Relaxed structures from a DFT study of Ag on Al's site in YAl3N4 (Cm)

They can include metastable forms and reference structures, such as a clean host or a free molecule. Learned potentials proposed many of the starting structures, and made any amorphous part.

A periodic cell (1 Ag, 53 Al, 72 N and 18 Y atoms, charge -2), relaxed in r2SCAN:
144
Lattice="-6.4205 -3.2708 -10.0826 -5.9223 -11.4476 0.0128 -11.8446 6.5415 0.0256" pbc="T T T"
Y -12.29 -4.884 -10.035
Y -12.267 -1.649 -10.032
Y -18.245 3.276 -10.027
N -12.192 -13.03 -8.756
N -12.216 -9.786 -8.752
N -18.125 -8.175 -8.712
N -12.217 -6.554 -8.722
N -9.564 -4.978 -8.694
N -21.348 -4.868 -8.666
N -18.116 -4.915 -8.702
N -12.11 -3.267 -8.656
N -18.123 -1.657 -8.716
N -9.574 -1.549 -8.711
N -15.424 -0.047 -8.664
N -12.213 0.019 -8.719
N -18.111 1.599 -8.734
N -15.471 -9.794 -8.604
N -21.376 -8.179 -8.613
N -9.524 -8.187 -8.621
N -15.46 -6.537 -8.584
N -15.434 -3.275 -8.583
Al -10.507 -9.792 -8.011
Al -16.423 -8.171 -7.967
Al -10.501 -6.554 -8.005
Al -22.319 -6.468 -7.995
Al -16.413 -4.912 -7.963
Al -16.417 -1.661 -7.975
Al -10.503 0.027 -7.991
Al -16.395 1.563 -8
Al -10.33 -3.263 -7.922
Al -7.805 -4.947 -7.716
Al -7.808 -1.584 -7.725
Al -13.694 -9.784 -7.635
Al -19.618 -8.181 -7.609
Al -13.691 -6.526 -7.614
Al -19.623 -4.92 -7.614
Al -13.636 -3.262 -7.603
Al -19.614 -1.661 -7.612
Al -13.693 0 -7.615
N -8.031 -3.262 -7.003
N -13.588 -11.418 -6.662
N -7.659 -6.565 -6.67
N -13.586 -8.151 -6.63
N -19.483 -6.554 -6.619
N -13.537 -4.894 -6.621
N -19.507 -3.299 -6.616
N -13.544 -1.63 -6.613
N -13.555 1.636 -6.63
N -10.879 -12.721 -6.244
N -11.095 -9.71 -6.151
N -16.803 1.274 -6.225
N -16.981 -8.187 -6.102
N -11.055 -6.507 -6.127
N -16.981 -4.941 -6.099
N -17.008 -1.74 -6.119
N -11.043 0.002 -6.112
N -10.998 -3.254 -6.048
Al -11.947 -11.37 -5.658
Al -11.96 -8.122 -5.618
Al -17.877 -6.56 -5.589
Al -11.913 -4.871 -5.593
Al -17.889 -3.324 -5.589
Ag -5.95 -3.268 -5.611
Al -11.918 -1.64 -5.584
Al -17.868 -0.079 -5.636
Al -11.946 1.627 -5.605
Y -9.185 -9.855 -5.054
Y -15.058 -8.179 -5.004
Y -9.126 -6.542 -5.04
Y -15.046 -4.888 -5.025
Y -8.977 -3.266 -5.046
Y -3.235 -1.665 -5.039
Y -15.086 -1.598 -5.042
Y -9.11 -0.015 -5.021
Y -15.079 1.663 -5.018
N -8.965 -11.461 -3.678
N -8.989 -8.201 -3.716
N -14.9 -6.524 -3.679
N -8.98 -4.917 -3.681
N -14.9 -3.243 -3.691
N -8.96 -1.636 -3.657
N -14.888 0.012 -3.672
N -8.962 1.627 -3.68
N -12.242 -8.159 -3.573
N -6.315 -6.561 -3.564
N -12.234 -4.894 -3.554
N -6.304 0.011 -3.57
N -12.217 1.634 -3.563
N -14.917 3.267 -3.608
N -18.147 -6.554 -3.543
N -18.152 -3.288 -3.548
N -12.219 -1.624 -3.547
N -6.353 -3.283 -3.16
Al -7.285 -8.186 -2.967
Al -13.195 -6.528 -2.938
Al -19.115 -4.915 -2.912
Al -7.294 -4.907 -2.891
Al -13.198 -3.255 -2.943
Al -7.269 -1.646 -2.866
Al -13.189 0.007 -2.939
Al -7.253 1.628 -2.937
Al -13.206 3.263 -2.924
Al -10.469 -8.177 -2.596
Al -16.382 -6.541 -2.565
Al -10.457 -4.897 -2.578
Al -16.382 -3.271 -2.573
Al -10.449 -1.634 -2.571
Al -16.377 0.004 -2.569
Al -4.536 -0.008 -2.593
Al -10.452 1.631 -2.582
Al -4.554 -3.275 -2.523
N -10.342 -9.807 -1.618
N -10.359 -6.55 -1.6
N -16.268 -4.905 -1.581
N -4.379 -4.944 -1.563
N -10.337 -3.265 -1.575
N -16.244 -1.639 -1.599
N -4.389 -1.607 -1.575
N -10.32 0.011 -1.579
N -10.307 3.265 -1.609
N -7.849 -8.169 -1.103
N -13.763 -6.538 -1.076
N -13.762 -3.273 -1.08
N -13.733 -0.002 -1.075
N -1.897 0.009 -1.079
N -7.788 1.629 -1.064
N -13.737 3.26 -1.051
N -7.901 -4.934 -1.031
N -7.844 -1.608 -0.998
Al -8.73 -9.798 -0.589
Al -8.754 -6.553 -0.554
Al -14.655 -4.906 -0.556
Al -14.639 -1.624 -0.571
Al -2.791 -1.641 -0.574
Al -8.698 3.252 -0.573
Al -8.728 -3.261 -0.536
Al -8.71 0.014 -0.533
Al -14.63 1.623 -0.536
Y -5.913 -8.147 -0.032
Y -11.847 -6.537 0.017
Y -5.937 -4.881 -0.027
Y -11.847 -3.271 0.022
Y -11.826 -0.02 0.019
Y -11.803 3.245 0.003

A periodic cell (1 Ag, 53 Al, 72 N and 18 Y atoms, charge +3, atomic moments summing to 0.7 μB), relaxed in r2SCAN with forces of up to 0.15 eV/Å left:
144
Lattice="-6.4205 -3.2708 -10.0826 -5.9223 -11.4476 0.0128 -11.8446 6.5415 0.0256" pbc="T T T"
Y -18.233 -6.521 -10.045
Y -12.274 -1.627 -10.031
Y -18.293 0.087 -10.006
Y -18.192 3.263 -9.911
N -12.213 -9.78 -8.753
N -12.227 -6.547 -8.774
N -12.169 -13.016 -8.706
N -18.141 -8.173 -8.703
N -21.297 -8.091 -8.691
N -9.502 -5.004 -8.665
N -18.105 -4.87 -8.707
N -21.314 -4.817 -8.677
N -12.111 -3.29 -8.699
N -18.131 -1.57 -8.722
N -9.599 -1.542 -8.702
N -15.38 -0.042 -8.656
N -12.246 0.058 -8.726
N -15.479 -9.797 -8.605
N -9.5 -8.186 -8.584
N -15.472 -6.538 -8.62
N -15.453 -3.249 -8.611
N -17.911 1.626 -8.401
Al -16.082 1.655 -8.34
Al -10.514 -9.786 -7.993
Al -16.438 -8.176 -7.971
Al -10.535 -6.565 -8.02
Al -22.231 -6.375 -8.037
Al -16.398 -4.904 -7.975
Al -16.405 -1.632 -7.989
Al -10.548 0.058 -8.003
Al -10.366 -3.251 -7.934
Al -7.877 -1.526 -7.753
Al -13.709 -9.778 -7.643
Al -19.581 -8.137 -7.564
Al -13.7 -6.53 -7.636
Al -7.812 -4.97 -7.629
Al -19.586 -4.876 -7.607
Al -13.649 -3.275 -7.64
Al -19.61 -1.667 -7.6
Al -13.671 -0.002 -7.579
N -8.057 -3.249 -7.03
N -13.568 -4.89 -6.658
N -13.555 -1.653 -6.651
N -13.604 -11.419 -6.649
N -13.625 -8.156 -6.637
N -7.645 -6.566 -6.559
N -19.494 -6.497 -6.601
N -19.456 -3.258 -6.586
N -13.806 1.652 -6.559
Ag -5.94 -3.144 -6.366
N -10.808 -12.692 -6.26
N -11.136 -6.52 -6.183
N -11.084 -9.723 -6.141
N -17.068 -8.207 -6.113
N -16.952 -4.932 -6.105
N -11.014 -3.26 -6.078
N -16.956 -1.676 -6.084
N -11.145 0.031 -6.147
Al -11.96 -11.362 -5.664
Al -12.006 -8.148 -5.629
Al -17.868 -6.54 -5.596
Al -11.958 -4.874 -5.631
Al -17.851 -3.361 -5.56
Al -11.94 -1.644 -5.616
Al -12.058 1.631 -5.58
Al -6.282 -7.003 -5.395
Y -9.037 -3.286 -5.073
Y -9.204 0.019 -5.065
Y -9.166 -9.893 -5.043
Y -15.127 -8.194 -5.023
Y -9.291 -6.606 -5.05
Y -15.024 -4.923 -5.014
Y -14.991 -1.629 -5.007
Y -15.485 1.692 -5.002
Y -15.037 4.852 -4.97
N -5.645 -3.533 -4.122
N -8.963 -8.227 -3.71
N -14.902 -6.571 -3.671
N -9.04 -4.966 -3.728
N -14.9 -3.275 -3.674
N -8.985 -1.631 -3.718
N -14.898 0.104 -3.744
N -8.929 1.622 -3.689
N -14.655 3.112 -3.734
N -8.908 -11.496 -3.649
N -12.206 -8.171 -3.578
N -12.252 -4.916 -3.582
N -12.251 -1.623 -3.593
N -6.276 -0.012 -3.563
N -12.105 1.591 -3.556
N -18.079 -6.551 -3.534
N -6.306 -6.586 -3.527
N -18.131 -3.296 -3.532
N -6.577 -3.362 -3.362
Al -13.192 -6.562 -2.957
Al -13.181 -3.267 -2.955
Al -13.166 0.037 -2.974
Al -7.231 1.653 -2.955
Al -12.961 3.214 -3.006
Al -7.311 -8.291 -2.901
Al -19.059 -4.943 -2.876
Al -7.399 -1.42 -2.854
Al -7.486 -5.172 -2.839
Al -10.46 -8.207 -2.58
Al -10.513 -4.92 -2.59
Al -16.371 -3.28 -2.559
Al -10.479 -1.653 -2.598
Al -4.497 -0.03 -2.591
Al -10.396 1.593 -2.561
Al -16.35 -6.54 -2.535
Al -16.283 -0.012 -2.516
Al -3.667 -3.32 -2.166
N -10.321 -9.848 -1.605
N -10.353 -6.57 -1.599
N -10.338 -3.284 -1.614
N -4.287 -1.661 -1.6
N -16.206 -1.636 -1.595
N -10.286 -0.036 -1.594
N -4.291 -4.954 -1.533
N -16.29 -4.901 -1.534
N -10.379 3.24 -1.541
N -7.837 -8.181 -1.068
N -13.796 -6.551 -1.091
N -13.716 -3.265 -1.1
N -13.686 -0.023 -1.097
N -7.79 1.621 -1.082
N -13.819 3.247 -1.103
N -7.897 -4.957 -1.041
N -7.825 -1.628 -1.035
N -1.822 0.015 -1.015
Al -8.724 -9.804 -0.561
Al -14.614 -4.868 -0.636
Al -14.587 -1.635 -0.579
Al -8.698 3.227 -0.616
Al -8.777 -6.579 -0.509
Al -8.745 -3.272 -0.549
Al -2.756 -1.547 -0.489
Al -8.704 0.01 -0.526
Al -14.576 1.505 -0.418
Y -5.881 -8.145 -0.023
Y -11.875 -6.515 0
Y -5.92 -4.893 -0.048
Y -5.845 -1.619 -0.015
Y -11.766 0.02 0.012

The host's own cell (3 Al, 4 N and 1 Y atoms), relaxed in HSE06 with the lattice held:
8
Lattice="0 3.2708 0 -2.712 0 5.0541 5.9223 -1.6354 -0.0128" pbc="T T T"
Y 0.009 0 0.002
N 0.151 1.635 1.342
N 2.82 0 1.456
Al 1.857 1.635 2.086
Al 4.593 0 2.442
N -1.214 0 3.444
N 1.295 1.635 3.956
Al 0.403 0 4.467

A periodic cell (1 Ag, 26 Al, 36 N and 9 Y atoms, charge +4), relaxed in HSE06 with forces of up to 0.25 eV/Å left:
72
Lattice="0 -9.8123 0 9.1326 0 5.0285 -8.6343 -4.9061 5.0669" pbc="T T T"
Y 0.041 -3.164 0.037
Y -0.033 -9.844 0.123
N 0.179 -8.132 1.305
N 0.13 -4.853 1.269
N 0.36 -1.629 1.692
Al 2.206 -1.585 1.734
Al 1.952 -8.081 2.002
Al 1.84 -4.886 2.026
Al -1.428 -8.101 2.303
Al -1.377 -4.941 2.367
Al -1.426 -1.763 2.438
N -1.759 -9.822 3.019
Ag 0.569 -9.948 3.418
N 4.749 -8.149 3.376
N -1.199 -6.555 3.379
N 4.736 -4.912 3.392
N -1.258 -3.35 3.499
N 4.534 -1.632 3.459
N 1.514 -8.035 3.839
N -4.694 -3.302 3.834
N -4.733 -9.822 3.919
N -4.589 -6.519 3.945
N 1.287 -4.937 3.91
N 7.197 -3.236 3.989
N 7.188 -0.05 3.993
Al 0.435 -6.633 4.348
Al -5.532 -4.911 4.38
Al 6.32 -4.916 4.442
Al -5.5 -11.547 4.538
Al 6.297 -8.198 4.491
Al -5.448 -8.103 4.514
Al 6.2 -1.657 4.509
Al 0.118 -3.76 4.648
Y 2.896 -11.402 5.012
Y -2.744 -9.789 4.969
Y -2.664 -6.506 5.009
Y 3.225 -4.951 4.986
Y -2.869 -3.326 5.002
Y 3.322 -8.217 5.06
N 0.698 -10.128 5.964
N -2.581 -11.453 6.29
N 3.641 -9.955 6.305
N 3.29 -3.24 6.254
N -2.576 -8.159 6.363
N 5.988 -8.09 6.382
N 3.328 -6.546 6.381
N -2.482 -4.895 6.409
N 6 -4.921 6.442
N -5.674 -4.829 6.381
N 6.091 -1.796 6.418
N -5.774 -11.397 6.465
N -5.733 -8.188 6.473
N 0.104 -6.57 6.534
N 0.108 -3.355 6.534
N 0.075 -9.524 6.64
Al 5.011 -3.29 7.004
Al 5.424 -9.86 7.084
Al 5.042 -6.527 7.081
Al -0.831 -5.001 7.224
Al -1.192 -11.999 7.266
Al -1.073 -7.839 7.287
Al -4.05 -11.422 7.478
Al -4.035 -8.19 7.522
Al 1.882 -6.577 7.498
Al -3.98 -4.886 7.518
Al 1.961 -3.31 7.54
Al 2.77 -9.84 7.887
N 2.089 -11.472 8.468
N 2.068 -8.208 8.529
N 1.914 -4.949 8.528
N -1.428 -11.498 8.999
Y 0.543 -11.415 10.002

A periodic cell (1 Ag, 26 Al, 36 N and 9 Y atoms, charge +3, net moment 1 μB), relaxed in HSE06 with forces of up to 0.15 eV/Å left:
72
Lattice="0 -9.8123 0 9.1326 0 5.0285 -8.6343 -4.9061 5.0669" pbc="T T T"
Y 0.032 -3.151 0.019
Y -0.043 -9.841 0.118
N 0.171 -8.115 1.278
N 0.127 -4.83 1.266
N 0.359 -1.623 1.684
Al 2.194 -1.584 1.744
Al 1.936 -8.067 1.994
Al 1.838 -4.88 2.026
Al -1.421 -8.076 2.292
Al -1.372 -4.924 2.377
Al -1.409 -1.757 2.438
N -1.756 -9.808 3
N 4.708 -8.161 3.393
N -1.196 -6.537 3.382
N 4.728 -4.918 3.396
Ag 0.541 -9.917 3.498
N -1.247 -3.332 3.512
N 4.501 -1.645 3.47
N 1.512 -7.98 3.809
N -4.727 -9.817 3.932
N -4.583 -6.519 3.944
N 1.292 -4.907 3.915
N -4.668 -3.301 3.851
N 7.176 -0.055 3.994
Al 6.293 -8.181 4.449
Al 0.433 -6.61 4.37
Al -5.525 -4.91 4.38
Al 6.318 -4.919 4.442
Al -5.485 -11.541 4.538
Al -5.446 -8.106 4.515
Al 6.201 -1.672 4.482
Al 0.138 -3.72 4.661
Y -2.733 -9.81 4.968
Y -2.657 -6.537 5.019
Y 3.229 -4.942 4.991
Y -2.846 -3.347 5.04
Y 2.863 -11.379 5.071
Y 3.28 -8.237 5.077
N 0.818 -10.08 5.972
N -2.615 -11.471 6.297
N 3.711 -9.96 6.323
N 3.29 -3.241 6.271
N -2.577 -8.19 6.363
N 6.009 -8.074 6.367
N 3.329 -6.548 6.379
N -2.522 -4.943 6.421
N 6.002 -4.913 6.45
N -5.698 -4.826 6.384
N 6.122 -1.811 6.405
N -5.783 -11.391 6.46
N -5.739 -8.184 6.472
N 0.1 -6.583 6.516
N 0.085 -3.332 6.539
N -0.116 -9.91 6.669
Al 5.019 -3.28 7.012
Al 5.467 -9.856 7.07
Al 5.048 -6.529 7.075
Al -1.063 -11.716 7.197
Al -0.987 -8.002 7.222
Al -0.866 -4.993 7.223
Al -4.056 -11.438 7.487
Al -4.032 -8.193 7.523
Al 1.874 -6.579 7.491
Al -4.009 -4.898 7.53
Al 1.934 -3.309 7.534
Al 2.773 -9.841 7.872
N 2.098 -11.477 8.475
N 2.072 -8.207 8.527
N 1.918 -4.948 8.527
N -1.434 -11.483 8.991
N -1.432 -8.16 9.024
Y 0.536 -11.389 9.993

A periodic cell (1 Ag, 26 Al, 36 N and 9 Y atoms, charge +2, net moment 2 μB), relaxed in HSE06 with forces of up to 0.28 eV/Å left:
72
Lattice="0 -9.8123 0 9.1326 0 5.0285 -8.6343 -4.9061 5.0669" pbc="T T T"
Y -0.055 -9.821 0.116
N 0.167 -8.078 1.252
N 0.122 -4.815 1.26
N 0.347 -1.613 1.634
Al 2.171 -1.582 1.753
Al 1.905 -8.053 2.001
Al 1.831 -4.871 2.024
Al -1.393 -8.063 2.297
Al -1.371 -4.912 2.378
Al -1.388 -1.744 2.426
N -1.732 -9.796 2.987
N 4.686 -8.165 3.412
N -1.196 -6.517 3.387
N 4.716 -4.919 3.4
N -1.244 -3.315 3.506
N 4.488 -1.65 3.473
Ag 0.55 -9.994 3.658
N 1.49 -7.942 3.796
N -4.701 -9.82 3.944
N -4.587 -6.519 3.944
N 1.289 -4.87 3.914
N -4.655 -3.307 3.868
N 7.164 -0.055 3.99
Al 6.283 -8.173 4.448
Al 0.43 -6.581 4.375
Al -5.525 -4.912 4.391
Al 6.312 -4.92 4.436
Al -5.466 -11.532 4.549
Al -5.436 -8.12 4.516
Al 6.2 -1.681 4.469
Al 0.155 -3.659 4.655
Y -2.676 -9.822 4.981
Y -2.661 -6.543 5.022
Y 3.223 -4.945 4.994
Y -2.829 -3.358 5.05
Y 2.874 -11.373 5.133
Y 3.234 -8.244 5.077
Y -8.613 -8.051 5.056
N 0.866 -10.186 5.937
N -2.643 -11.491 6.309
N 3.766 -9.941 6.334
N 3.298 -3.263 6.296
N -2.604 -8.189 6.36
N 6.036 -8.056 6.375
N 3.329 -6.556 6.377
N -2.545 -4.956 6.433
N -5.719 -4.823 6.398
N 6.141 -1.82 6.402
N -5.792 -11.383 6.466
N -5.753 -8.179 6.472
N 0.096 -6.593 6.509
N 6.003 -4.912 6.451
N 0.077 -3.333 6.545
N -0.168 -9.917 6.593
Al 5.03 -3.282 7.024
Al 5.501 -9.843 7.074
Al 5.051 -6.533 7.072
Al -1.039 -11.64 7.172
Al -0.957 -8.099 7.169
Al -0.879 -5.001 7.219
Al -4.072 -11.445 7.493
Al -4.046 -8.193 7.52
Al 1.87 -6.585 7.49
Al -4.029 -4.901 7.541
Al 1.925 -3.317 7.539
Al 2.765 -9.853 7.846
N 2.121 -11.49 8.483
N 2.083 -8.217 8.519
N 1.919 -4.957 8.53
N -1.447 -11.479 8.98
N -1.438 -8.176 8.994
Y 0.53 -11.362 9.965

A periodic cell (1 Ag, 26 Al, 36 N and 9 Y atoms, charge +1, net moment 3 μB), relaxed in HSE06:
72
Lattice="0 -9.8123 0 9.1326 0 5.0285 -8.6343 -4.9061 5.0669" pbc="T T T"
Y -0.008 -9.813 0.061
N 0.136 -4.91 1.315
N 0.186 -8.137 1.387
N 0.186 -1.677 1.383
Al 1.971 -8.121 1.974
Al 1.969 -1.692 1.974
Al 1.86 -4.907 2.052
Al -1.395 -8.077 2.365
Al -1.361 -4.908 2.424
Al -1.394 -1.739 2.363
N -1.299 -9.815 3.131
N 4.656 -8.173 3.44
N -1.245 -6.531 3.444
N 4.716 -4.908 3.439
N -1.244 -3.284 3.443
N 4.659 -1.643 3.44
N 1.36 -7.919 3.768
N 1.36 -1.889 3.771
N 1.284 -4.904 3.933
N -4.509 -9.811 3.973
N 7.207 -9.811 3.978
N 7.185 -6.572 3.995
N -4.611 -6.526 3.955
N -4.612 -3.284 3.955
N 7.186 -3.24 3.996
Al -5.451 -11.433 4.469
Al -5.451 -8.19 4.469
Al 6.282 -8.179 4.463
Al 0.362 -6.456 4.47
Al -5.514 -4.906 4.453
Al 6.318 -4.906 4.479
Al 0.362 -3.354 4.471
Al 6.284 -1.633 4.463
Ag 0.412 -9.806 4.625
Y 3.148 -11.432 5.049
Y -2.542 -9.812 5.021
Y 3.144 -8.194 5.05
Y 3.209 -4.907 5.024
Y -2.715 -13.083 5.081
Y -2.715 -6.542 5.082
N -2.554 -11.416 6.392
N 3.367 -9.813 6.399
N -2.555 -8.21 6.393
N 3.337 -6.548 6.362
N -2.556 -4.906 6.424
N 3.337 -3.266 6.362
N -5.763 -11.416 6.468
N -5.765 -8.209 6.469
N 6 -8.151 6.477
N 0.105 -6.545 6.516
N -5.795 -4.906 6.487
N 6.009 -4.906 6.499
N 0.105 -3.268 6.518
N 6.001 -1.661 6.476
N 0.083 -9.813 6.904
Al 5.086 -9.812 7.122
Al 5.039 -6.53 7.116
Al 5.039 -3.282 7.117
Al -0.872 -11.445 7.21
Al -0.871 -8.181 7.209
Al -0.851 -4.906 7.17
Al -4.03 -11.425 7.507
Al -4.031 -8.203 7.508
Al 1.887 -6.541 7.513
Al -4.042 -4.908 7.523
Al 1.888 -3.274 7.512
Al 1.893 -9.814 7.566
N 2.067 -11.462 8.514
N 2.067 -8.164 8.514
N 1.967 -4.907 8.516
Y 0.523 -11.448 10.058
Y 0.524 -8.182 10.059

A periodic cell (1 Ag, 26 Al, 36 N and 9 Y atoms, net moment 2 μB), relaxed in HSE06 with forces of up to 0.12 eV/Å left:
72
Lattice="0 -9.8123 0 9.1326 0 5.0285 -8.6343 -4.9061 5.0669" pbc="T T T"
Y 0.006 -0.002 0.003
N 0.164 -8.145 1.304
N 0.145 -4.908 1.319
N 0.163 -1.667 1.307
Al 1.894 -8.135 1.998
Al 1.893 -1.675 2
Al 1.858 -4.905 2.054
Al -1.351 -8.128 2.369
Al -1.345 -4.909 2.424
Al -1.354 -1.689 2.369
N -1.357 -9.814 3.209
N 4.686 -8.184 3.432
N -1.236 -6.54 3.425
N 4.702 -4.908 3.434
N -1.235 -3.277 3.424
N 4.688 -1.635 3.43
N 1.403 -7.937 3.822
N 1.404 -1.868 3.827
N 1.278 -4.902 3.931
N -4.566 -9.81 3.987
N 7.167 -6.563 3.987
N -4.606 -6.529 3.964
N -4.607 -3.281 3.964
N 7.172 -3.247 3.988
Al 0.37 -6.487 4.447
Al 0.371 -3.318 4.448
Al -5.471 -11.446 4.487
Al -5.473 -8.176 4.486
Al 6.298 -8.183 4.465
Al -5.51 -4.905 4.466
Al 6.304 -4.905 4.475
Al 6.3 -1.627 4.461
Ag 0.402 -9.808 4.644
Y -2.622 -9.819 5.036
Y 3.197 -4.905 5.026
Y -2.698 -13.079 5.063
Y 3.212 -11.431 5.061
Y 3.207 -8.195 5.061
Y -2.697 -6.546 5.066
N -2.556 -11.439 6.4
N 3.373 -9.814 6.42
N -2.557 -8.193 6.398
N 3.356 -6.536 6.371
N -2.564 -4.907 6.402
N 3.356 -3.276 6.372
N -5.779 -11.428 6.491
N -5.781 -8.195 6.49
N 6.003 -8.16 6.478
N 0.103 -6.546 6.519
N -5.811 -4.905 6.495
N 6.019 -4.905 6.497
N 0.102 -3.268 6.521
N 6.003 -1.652 6.474
N 0.089 -9.814 6.914
Al 5.097 -9.812 7.141
Al 5.057 -6.531 7.122
Al 5.057 -3.28 7.122
Al -0.879 -11.446 7.206
Al -0.879 -8.18 7.206
Al -0.861 -4.906 7.153
Al -4.036 -11.443 7.511
Al -4.037 -8.188 7.51
Al 1.893 -6.543 7.503
Al -4.052 -4.909 7.508
Al 1.893 -3.274 7.502
Al 1.904 -9.816 7.573
N 2.065 -11.473 8.51
N 2.064 -8.157 8.508
N 1.999 -4.909 8.486
N -1.429 -4.904 9.023
Y 0.505 -11.432 10.042
Y 0.51 -8.193 10.045

A periodic cell (1 Ag, 26 Al, 36 N and 9 Y atoms, charge -2), relaxed in HSE06 with forces of up to 0.13 eV/Å left:
72
Lattice="0 -9.8123 0 9.1326 0 5.0285 -8.6343 -4.9061 5.0669" pbc="T T T"
Y 0.006 -9.812 0.069
N 0.154 -8.126 1.345
N 0.131 -4.907 1.305
N 0.155 -1.684 1.344
Al 1.879 -8.112 2.093
Al 1.837 -4.905 2.061
Al 1.879 -1.696 2.093
Al -1.412 -8.132 2.352
Al -1.334 -4.909 2.447
Al -1.41 -1.685 2.351
N -1.692 -9.815 3.029
N 4.7 -8.184 3.411
N -1.247 -6.551 3.428
N -1.246 -3.265 3.427
N 4.702 -1.633 3.409
N 4.69 -4.908 3.451
N 1.5 -7.875 3.886
N 1.204 -4.901 3.915
N 1.5 -1.926 3.888
N -4.56 -9.81 4.048
N 7.214 -9.811 3.98
N 7.17 -6.555 3.986
N -4.604 -6.524 3.979
N -4.602 -3.286 3.978
N 7.171 -3.256 3.987
Al 0.402 -6.53 4.429
Al 0.403 -3.274 4.429
Al -5.464 -11.436 4.509
Al -5.466 -8.187 4.51
Al 6.293 -8.168 4.457
Al -5.517 -4.905 4.502
Al 6.296 -4.905 4.488
Al 6.294 -1.642 4.456
Ag 0.505 -9.806 4.561
Y -2.556 -9.814 5.021
Y 3.116 -4.911 4.99
Y -2.687 -13.077 5.072
Y 3.268 -11.432 5.102
Y 3.264 -8.199 5.102
Y -2.687 -6.55 5.074
N -2.556 -11.437 6.405
N -2.555 -8.191 6.406
N 5.958 -8.085 6.41
N 3.333 -6.494 6.39
N -2.559 -4.906 6.409
N 3.333 -3.326 6.389
N 5.958 -1.728 6.407
N -5.787 -11.421 6.493
N 3.438 -9.816 6.494
N -5.787 -8.202 6.494
N -5.824 -4.905 6.515
N 6.027 -4.907 6.511
N 0.097 -6.54 6.557
N 0.097 -3.27 6.557
N 0.092 -9.812 6.952
Al 5.038 -6.507 7.115
Al 5.038 -3.306 7.114
Al -0.87 -11.433 7.209
Al 5.24 -9.812 7.21
Al -0.869 -8.191 7.209
Al -0.856 -4.905 7.175
Al -4.05 -11.44 7.506
Al -4.049 -8.19 7.505
Al 1.884 -6.536 7.524
Al -4.064 -4.908 7.504
Al 1.885 -3.283 7.522
Al 1.927 -9.817 7.57
N 2.074 -11.481 8.527
N 2.071 -8.152 8.528
N 1.985 -4.909 8.534
Y 0.507 -11.443 10.046
Y 0.508 -8.181 10.049

A periodic cell (1 Ag, 26 Al, 36 N and 9 Y atoms, charge -1, net moment 1 μB), relaxed in HSE06 with forces of up to 0.11 eV/Å left:
72
Lattice="0 -9.8123 0 9.1326 0 5.0285 -8.6343 -4.9061 5.0669" pbc="T T T"
Y 0.018 -9.81 0.029
N 0.158 -8.126 1.309
N 0.135 -4.903 1.319
N 0.157 -1.684 1.302
Al 1.873 -8.111 2.061
Al 1.843 -4.9 2.069
Al 1.871 -1.689 2.058
Al -1.356 -8.115 2.368
Al -1.342 -4.905 2.442
Al -1.354 -1.699 2.368
N -1.367 -9.814 3.171
N 4.696 -8.181 3.426
N -1.244 -6.538 3.433
N -1.248 -3.274 3.435
N 4.693 -1.627 3.43
N 4.688 -4.905 3.453
N 1.431 -7.889 3.86
N 1.24 -4.894 3.934
N 1.409 -1.89 3.861
N -4.542 -9.81 4.004
N 7.211 -9.809 3.979
N 7.157 -6.56 4.004
N -4.6 -6.527 3.984
N -4.601 -3.28 3.981
N 7.155 -3.245 4.004
Al 0.392 -6.503 4.441
Al 0.387 -3.296 4.446
Al -5.468 -11.441 4.504
Ag 0.462 -9.801 4.514
Al -5.467 -8.179 4.506
Al 6.295 -8.183 4.472
Al -5.508 -4.904 4.494
Al 6.291 -4.903 4.493
Al 6.293 -1.624 4.475
Y -2.575 -9.807 5.039
Y 3.15 -4.913 5.02
Y -2.691 -13.082 5.08
Y 3.202 -11.447 5.057
Y 3.212 -8.182 5.06
Y -2.687 -6.543 5.079
N -2.56 -11.426 6.408
N 3.353 -9.817 6.429
N -2.562 -8.194 6.41
N 3.356 -6.525 6.387
N -2.562 -4.906 6.417
N 3.353 -3.294 6.382
N -5.781 -11.416 6.493
N -5.783 -8.199 6.498
N 5.988 -8.158 6.482
N -5.827 -4.903 6.514
N 6.022 -4.905 6.513
N 5.99 -1.653 6.483
N 0.097 -6.54 6.555
N 0.097 -3.265 6.552
N 0.076 -9.809 6.953
Al 5.072 -9.812 7.147
Al 5.051 -6.524 7.135
Al 5.05 -3.287 7.132
Al -0.879 -11.434 7.219
Al -0.88 -8.184 7.219
Al -0.857 -4.904 7.174
Al -4.047 -11.436 7.516
Al -4.047 -8.186 7.518
Al 1.895 -6.542 7.517
Al -4.064 -4.906 7.509
Al 1.895 -3.273 7.516
Al 1.892 -9.814 7.568
N 2.073 -11.472 8.522
N 2.075 -8.156 8.523
N 2.005 -4.907 8.507
Y 0.506 -11.425 10.041
Y 0.504 -8.198 10.037
